Simulation summary

Crystal, Symmetry, Method, Calculated smallest direct gap [eV]
BrF3, Cmc21, r²SCAN+D3(BJ), 3.026